{"formula": "TiAl growth by thermal ALD from alternating pulses of Ti(C6H6)2 (first) and Al(C2H5)3 (second) on a γ-TiAl(110) substrate with Al termination", "case": "doses: 10 Pa for 2 s then 100 Pa for 10 s, with 5 s purges", "xc": "a mean-field microkinetic model on RPBE//rev-vdW-DF2 (worse than guessing on published processes)", "remark": "this model missed its lab check; the model has no sink for the precursor's carbon, so any that stays limits growth; saturation is unsure, as dense layers rebuild the surface; no growth of TiAl, with solid TiC favoured; that may be false, as this functional puts deposition too far uphill", "net growth per cycle of aluminum at a deposition temperature of 100 °C [atoms/nm²]": 0.00, "net growth per cycle of titanium at a deposition temperature of 100 °C [atoms/nm²]": 0.00}
{"formula": "monoclinic HfO2(001) slab supported on non-crystalline SiO2", "case": "O atom (bonded to 2 Si at 1.64 Å with an angle of 136°; 4.6 Å from the defect's centre; 4.1 Å into the amorphous SiO2 from the other interface) at an O vacancy (charge 0; 6.2 Å into the amorphous SiO2 from the interface) in a stack", "xc": "r2SCAN ΔSCF on HSE06 geometries", "remark": "atoms' shifts narrowly missed their lab check; one small model of the interface; includes this model's interface dipole", "O 1s binding energy shift with respect to the average peak position within the monoclinic HfO2 without the defect [eV]": 1.82}
{"formula": "AlN (hexagonal, P63mc) with 6.25% C occupancy on the Al site (3.0×10²¹ cm⁻³)", "case": "neutral dopant superlattice, lattice fixed at the undoped r2SCAN value, Cs site, without SOC", "xc": "r2SCAN", "remark": "not checked against measurements", "calculated mean in-gap impurity-band position ⟨EIB⟩ − E_VBM (minority spin) [eV]": 0.63, "calculated bottom of the in-gap minority-spin impurity band, measured from the valence band maximum [eV]": 0.32, "calculated top of the minority-spin in-gap impurity band relative to the VBM [eV]": 0.78, "percentage occupancy of the spin-down (minority) impurity band in the gap [%]": 100, "C character of the minority-spin in-gap impurity band [%]": 2, "contribution of the atoms neighboring C to the minority-spin in-gap impurity band [%]": 68}
{"formula": "Si", "sg": "Fd-3m", "case": "substitutional S on the Si site at the interstitial-type Frank partial dislocation, Burgers vector 1/3⟨111⟩, line along ⟨110⟩, fault plane (111), core structure: 5/7 ring, with every atom fourfold, one defect per 15.4 Å of line", "xc": "HSE06 on r2SCAN geometries", "remark": "not checked against measurements", "equilibrium charge state q at the dislocation core for EF = E_VBM + Eg/2 [e]": 0.00, "lowest-formation-energy charge state in the bulk crystal, EF at midgap [e]": 1, "core-site defect level (+1/0) above bulk Ev [eV]": 0.54, "(+2/+1) transition level above the bulk valence band maximum for the defect in bulk material [eV]": 0.55, "(+1/0) transition level above the bulk valence band maximum for the defect in bulk material [eV]": 0.92}
{"formula": "a-InGaZnO (In:Ga:Zn = 3:2:1)", "case": "O atom (bonded to 1 In and 2 Ga; 3.83 Å from the defect) (the higher in coupling of 2 such) at an O vacancy holding one H (charge +1; as H on metal; the missing O was bonded to 1 In, 1 Ga and 1 Zn; nearest metals Ga at 1.8 Å, In at 2.1 Å, Zn at 2.3 Å, Ga at 3.1 Å and In at 3.7 Å)", "xc": "LAK on r2SCAN geometries", "remark": "such values missed their lab check; a learned potential made the glass", "¹⁷O quadrupole coupling constant (C_Q) [MHz]": 5.35}
{"formula": "regular Si atom (as a self-trapping site) near the interface of HfO2/SiO2 on Si(110)", "case": "0.9 Å into the amorphous SiO2 from interface 2, the first interface of SiO2 with HfO2, at a site bonded to 4 O", "xc": "TASK", "remark": "one site in one model; shallow levels aren't counted", "Fermi-level-independent charge state within the band gap of Si [e]": 0.00}
{"formula": "amorphous indium-zinc oxide (2:1 In:Zn)", "case": "In atom (bonded to 6 O; 3.49 Å from the defect) at an O vacancy with one H 3.3 Å away (charge -1; as H on metal; the missing O was bonded to 3 In and 1 Zn; the metals nearest to the vacant site are In at 1.8 Å, In at 1.9 Å, In at 2.0 Å, In at 3.4 Å and In at 3.5 Å)", "xc": "LAK on r2SCAN geometries", "remark": "such values missed their lab check, which had only other elements; a learned potential made the glass; metals trap two of the electrons, and in HSE06 such forms are almost never as stable as charge +1", "¹¹⁵In nuclear quadrupole coupling constant (C_Q) [MHz]": 168}
{"formula": "beta-Ga2O3", "sg": "C2/m", "case": "Zn on Ga's site next to interstitial Ga, charge +2, on the Ga site with 4 O at 1.84 to 1.87 Å, atom: Zn with 4 O at 1.85 to 2.00 Å and 1 Ga at 2.45 Å, part of the defect", "xc": "r2SCAN", "ground-state Bader charge of Zn [e]": 1.25}
{"formula": "gas-phase oxidative addition Mo(EtCp)2 + Si2H6 → Mo(EtCp)2(SiH3)2", "xc": "PW6B95-D3(BJ)//ωB97X-D3(BJ)", "remark": "the same calculation in ωB97M-V missed its lab check on activation energies", "H(TS) − H(separated reactants) at 298 K on the triplet (S = 1) surface [kJ/mol]": 20.9}
{"formula": "amorphous indium-gallium oxide (1:2 In:Ga)", "case": "O atom (neighbours Ga at 1.78 Å (which has 4 O), In at 2.14 Å (4 O), In at 2.16 Å (6 O); 2.72 Å from the defect) at an O vacancy holding one H (charge -1; as H on metal; the missing O was bonded to 3 Ga; nearest metals Ga at 1.6 Å, In at 2.2 Å, Ga at 2.3 Å, Ga at 2.9 Å and Ga at 3.4 Å)", "xc": "HSE06 on r2SCAN geometries", "remark": "such values missed their lab check; a learned potential made the glass; metals trap two of the electrons, and in HSE06 such forms are almost never as stable as charge +1", "¹⁷O quadrupole coupling constant (C_Q) [MHz]": 4.45, "quadrupolar asymmetry": 0.82}
{"formula": "Al2SbAs", "sg": "P-4m2", "case": "B on Al's site, an ordered alloy", "xc": "HSE06", "only stable charge state [e]": 0.00}
{"formula": "a-InGaZnO (In:Ga:Zn = 1:3:6)", "case": "O atom (bonded to 1 Ga and 3 Zn; 2.39 Å from the defect) at an O vacancy holding one H (charge -1; as H on metal; the missing O was bonded to 1 In, 1 Ga and 2 Zn; nearest metals Zn at 1.6 Å, Zn at 1.8 Å, Ga at 2.2 Å, In at 2.3 Å and Zn at 2.6 Å)", "xc": "r2SCAN", "remark": "not checked against measurements; a learned potential made the glass; it may ionize in a larger cell; metals trap two of the electrons, and in HSE06 such forms are almost never as stable as charge +1; without the cell's charged background, about 0.2 eV higher per unit of positive charge; with the core hole its sign may differ", "O 1s BE shift (initial state only) vs. mean O BE of the defect-free film [eV]": -0.27, "initial-state O 1s core-level binding energy shift relative to the same atom in the defect-free structure [eV]": -0.16}
{"formula": "monoclinic ZrO2", "sg": "P21/c", "case": "Ta on Zr's site next to Y on Zr's site, in its lowest form at each charge", "xc": "DD-r2SCAN", "remark": "the supercell may bias an open shell's anisotropy; not checked against measurements", "formation energy shift per percent of tensile biaxial (001) strain, q = +1, at EF = EV [meV/%]": -39, "formation energy strain slope, uniaxial tension ∥ [100], q = +1, EF − E_VBM = 0 [meV/%]": 1}
{"formula": "(101) surface of α-cristobalite SiO2 with a single-silanol density of 4.9 nm⁻²", "case": "C atom (in C7H9MgO3; bonded to H and 2 C; C-C 1.37 to 1.44 Å) of the adsorbed product of the step O-Mg(EtCp)* + O3 → O-Mg(EtCpO3)* (earlier: Mg(EtCp)2 binds at O-H and loses EtCp as EtCpH), adsorbed at an areal density of 0.61/nm²", "xc": "r2SCAN ΔSCF on r2SCAN+rVV10 geometries", "remark": "not checked against measurements; the product may have lower forms", "core-level C 1s binding-energy shift (relative to C bonded to H, 2 C and Mg in gaseous Mg(EtCp)2, C-C 1.42 Å, C-Mg 2.32 Å) [eV]": 0.41, "initial-state part of the C 1s shift (relative to C bonded to H, 2 C and Mg in gaseous Mg(EtCp)2, C-C 1.42 Å, C-Mg 2.32 Å) [eV]": 0.87, "final-state (screening) part of the C 1s shift (relative to C bonded to H, 2 C and Mg in gaseous Mg(EtCp)2, C-C 1.42 Å, C-Mg 2.32 Å) [eV]": -0.46}
{"formula": "reaction Ni(EtCp)2* → Ni(cyclo[C(CHCH3)CHCHCHCH])(EtCp)* + H* on Al/Ni-terminated NiAl(110) precovered with 4.9 C2H5 per nm²", "case": "A = 1.64 nm²", "xc": "harmonic transition-state theory on optB88-vdW//rev-vdW-DF2", "remark": "the same calculation in rev-vdW-DF2 missed its lab check on clean surfaces' barriers; may be too fast, as any rise to the separated fragments isn't counted", "base-10 logarithm of the forward reaction rate constant in s⁻¹ at 200 °C": 5.8, "base-10 logarithm of the forward reaction rate constant in s⁻¹ at 300 °C": 7.1, "base-10 logarithm of the forward reaction rate constant in s⁻¹ at 400 °C": 8.0, "log10 of the reactive sticking probability at 300 °C, assuming no blocking by the layer": -2.0}
{"formula": "Ge vacancy defect near the (001) Ge/SiO2 interface", "case": "2.0 Å into the Ge from interface 1, at a site bonded to 4 Ge", "xc": "HSE06", "remark": "one site in one model; shallow levels aren't counted", "q(EF = E_VBM), Ge [e]": 0.00, "equilibrium defect charge for the Fermi level at EC of Ge [e]": -2}
{"formula": "Al2Sc", "sg": "Fd-3m", "case": "free-standing 0.62 nm diameter [110] nanowire, 9 atoms per repeat, as Al6Sc3", "xc": "RPBE on rescaled r2SCAN geometries", "remark": "functionals differ widely on its moments", "DOS at EF [states/(eV atom)]": 0.695}
{"formula": "amorphous In-Ga-Zn oxide (In:Ga:Zn = 2:1:2)", "case": "O atom (neighbours Zn at 1.92 Å (which has 4 O), Zn at 1.95 Å (4 O), Zn at 1.96 Å (4 O), In at 2.13 Å (5 O)), defect-free, quenched sample 5", "xc": "r2SCAN ΔSCF", "remark": "not checked against measurements; a learned potential made the glass", "XPS chemical shift ΔEb of the O 1s level relative to its mean in the defect-free film [eV]": -0.31}
{"formula": "neutral hydrolysis in water of the Si–C linkage in SiF3–C2H5 (cluster model of a low-k film as made or after plasma exposure)", "case": "+3 explicit H2O, pure H2O, associative, not the lowest path found", "xc": "PBE0-D3(BJ)/SMD//B3LYP-D4", "remark": "this method missed its lab check", "free energy of activation ΔG_act (25 °C, max. rise from reactants or any prior minimum) [kJ/mol]": 142.6}
{"formula": "CH3N(C)CH2CN(CH)CH3* → CH3N(C)CH2CNCH3* + CH* on Co(0001)", "xc": "r2SCAN+rVV10//rev-vdW-DF2", "remark": "the same calculation in rev-vdW-DF2 missed its lab check; its magnetic state may differ from rev-vdW-DF2's", "reaction barrier measured from the adsorbed reactant [eV]": 0.79}
{"formula": "ordered Hf0.5Zr0.5O2", "sg": "Pc", "case": "C atom occupying an O lattice site (C_O), O position, neighbour shell 2 Hf + 2 Zr averaging 2.19 Å, spin moment 0 μB at q = +4, 1 μB at q = +3, metastable at q = +4", "xc": "DD-r2SCAN", "remark": "it has rearranged away from the named sites; the host also self-traps holes; such barriers missed their lab check, and real ones can be far lower", "classical barrier for hole capture at charge state +3 (configuration-coordinate diagram) [eV]": 0.32, "Marcus barrier for hole capture in charge state +3 [eV]": 0.24}
{"formula": "O vacancy near the amorphous SiO2/β-Ga2O3(-201) interface", "case": "interface 2, depth 5.8 Å into a-SiO2, 2 silicon neighbors", "xc": "HISS", "remark": "one site in one model; not converged with the cell's size; the same calculation in HSE06 missed its lab check", "U_eff = E(q+1) + E(q−1) − 2E(q) at q = +1 [eV]": -1.50}
{"formula": "amorphous indium-gallium oxide (1:5 In:Ga)", "case": "O atom (bonded to 3 Ga at 1.87 to 1.94 Å), quenched sample no. 5, free of defects", "xc": "r2SCAN with semicore states", "remark": "such values missed their lab check; a learned potential made the glass", "¹⁷O quadrupole coupling constant (C_Q) [MHz]": 6.70}
{"formula": "ligand redistribution Hf(CH3)3Cl(g) + Al(CH3)3(g) → Hf(CH3)4(g) + Al(CH3)2Cl(g)", "xc": "ωB97X-D3(BJ)", "new Hf–C bond length in the first product [Å]": 2.22, "MBO(Hf–C) for the new bond in the first product": 1.01, "Hf Hirshfeld charge (first product) [e]": 0.80, "distance between the newly bonded Al and Cl atoms in the second product [Å]": 2.11, "second-product Mayer bond order for the newly created Al–Cl bond": 1.14, "Hirshfeld atomic charge of Al in the second reaction product [e]": 0.58}
{"formula": "a 3-atom Mo cluster on bare Si0.5Ge0.5(100), with buckled dimers (p(2×2))", "xc": "r2SCAN+rVV10", "remark": "this method missed its lab check; reactions weren't searched for, so a lower one may exist", "energy of the surface-bond-breaking configuration relative to the lowest-energy intact configuration [eV]": -0.56}
{"formula": "a-InGaZnO (In:Ga:Zn = 1:1:2)", "case": "O atom (neighbours Zn at 1.99 Å (which has 5 O), In at 2.15 Å (6 O), In at 2.16 Å (5 O); 3.19 Å from the defect) at an O vacancy with one H 3.6 Å away (charge 0; as H on metal; the missing O was bonded to 1 In, 1 Ga and 2 Zn; the metals nearest to the vacant site are In at 2.0 Å, In at 2.0 Å, Zn at 2.1 Å, Ga at 2.6 Å and Zn at 3.3 Å)", "xc": "HSE06 on r2SCAN geometries", "remark": "not checked against measurements; a learned potential made the glass; it may ionize in a larger cell; this form is never the stable one in HSE06", "isotropic ¹⁷O hyperfine constant a_iso [MHz]": -47.8, "smallest-magnitude principal value of the ¹⁷O hyperfine tensor [MHz]": -40.5, "intermediate-magnitude principal value of the ¹⁷O hyperfine tensor [MHz]": -40.6, "principal ¹⁷O hyperfine coupling constant of largest magnitude [MHz]": -62.4}
{"formula": "4H-SiC", "case": "interstitial H atom neighboring a vanadium atom occupying a Si lattice site, k configuration on the Si sublattice, M(q = +1) = 1 μ_B, M(q = 0) = 2 μ_B", "xc": "HSE06", "remark": "such values missed their lab check", "emission bandwidth at 0 K for electron capture by a center of charge +1 [eV]": 0.34, "spectral width of the emission at T = 0 K (h⁺ capture, initial q = 0) [eV]": 0.32}
{"formula": "Pt(111)/wz-Al0.67Sc0.33N(0001)/Pt(111) heterostructure under short-circuit conditions", "case": "8 cation planes thick, ordered alloy with zigzag chains of the rarer cation, fcc Pt strained to fit the film, abrupt single-domain model, with Ta in place of the metal of the electrode's first plane at its top interface, polarized toward the top interface, at the interface that the polarization points toward", "xc": "r2SCAN+rVV10", "remark": "not checked against measurements; an electrode reconstructed", "area-normalised count of contacts from film scandium to electrode tantalum [per nm²]": 25.3, "shortest contact distance between film Sc and electrode Ta atoms [Å]": 2.88, "avg. contact length, film Sc to electrode Ta [Å]": 3.73, "area-normalised count of contacts from film aluminum to electrode tantalum [per nm²]": 21.7, "shortest contact distance between film Al and electrode Ta atoms [Å]": 3.06, "avg. contact length, film Al to electrode Ta [Å]": 3.10}
{"formula": "CuAu-I ordered In0.5Ga0.5As", "case": "vacancy-Zn pair (v_As–Zn_Ga), ordered alloy, lowest-energy configuration for each charge state", "xc": "DD-r2SCAN", "remark": "not checked against measurements", "lowest principal value of the elastic dipole tensor for q = +2, EF = E_VBM (positive = expansive) [eV]": 5.1, "intermediate principal double-force moment of the defect (elastic dipole, positive = expansive), charge +2, Fermi level at the top of the valence band [eV]": 8.3, "P1 in the +2 charge state for EF = Ev (elastic dipole principal values ordered P1 ≥ P2 ≥ P3, positive for dilatation of the crystal) [eV]": 14.2}
{"formula": "aqueous Si–O hydrolysis (cluster: SiF3-OSi(OH)F2, model for: SiO2, reagent: H2O, assisting species: H3PO4)", "case": "3 additional explicit water molecules, 1 M etchant, associative mechanism", "xc": "PBE0-D3(BJ)/SMD//B3LYP-D4", "remark": "this method missed its lab check; the change with temperature is unreliable; a lower path may exist", "log10 of the Eyring rate constant per bond (s⁻¹) at 80 °C and 1 M etchant": 5.3, "log10 of the Eyring rate constant per bond (s⁻¹) at 160 °C and 1 M etchant": 4.8}
{"formula": "Si3Ge (P-4m2) with a substitutional Sb concentration of 1.9×10²⁰/cm³ (0.521% of Si lattice sites)", "case": "chemically ordered alloy, neutral supercell dopants, site coordinated by 2 Si + 2 Ge, host r2SCAN lattice constants, mm2 site symmetry, SOC neglected", "xc": "r2SCAN", "remark": "not checked against measurements; another form is close in energy, and other methods may prefer it", "free electrons per dopant": 1}
{"formula": "amorphous InGaZnO4 capped with amorphous Al2O3", "case": "In atom (bonded to 1 N at 2.12 Å and 5 O at 2.17 to 2.45 Å; bonded to the added N; 1.0 Å into the amorphous InGaZnO4 from the interface) at an O vacancy with added N (charge -1; 0.1 Å into the amorphous InGaZnO4 from the interface) in a stack", "xc": "r2SCAN ΔSCF on HSE06 geometries", "remark": "atoms' shifts narrowly missed their lab check; one small model of the interface; includes a wider rearrangement of the stack", "ΔBE (In 3d, same atom, with defect minus without) [eV]": -0.50}